Calculated properties

[transition-state theory on rev-vdW-DF2//r2SCAN+rVV10] amorphous SiO₂ surface with an OH density of 4.1 nm⁻², reaction O-[C4H12NSi]* + Ru(dmpd)2 → O-Ru(dmpd)* + [C4H12NSi]dmpd (Ru(dmpd)2 = bis(2,4-dimethylpentadienyl)ruthenium) at a full inhibitor layer of bis(dimethylamino)dimethylsilane (bound by SiMe2(NMe2)2 + H* → SiC4H12N* + C2H7N; 2.1 per nm²), A = 1.45 nm², P = 10 Pa (remark: not checked against measurements; a higher saddle may lie on the way; a spectator ligand has slipped on or left its metal; one patch of a glass that a learned potential made; the slab has a lower form; with estimated vibrations): log10 k_fwd (k_fwd in s⁻¹, adsorbed reactant) at 250 °C = -31.7